[PBEsol on HSE06 geometries] wurtzite AlN (P63mc), Li on Al's site next to O on N's site, charge 0, spin 1/2, about Cs symmetry, nucleus: N with 3 Al at 1.89 Å and 1 Li at 2.35 Å, with the most spin: ¹⁴N isotropic hyperfine coupling constant = 13.0 MHz, dipolar hyperfine coupling T of ¹⁴N (A∥ = A_iso + 2T) = 24.5 MHz, C_Q(¹⁴N) = 3.77 MHz, atomic spin population (Voronoi partitioning) = 0.530 electrons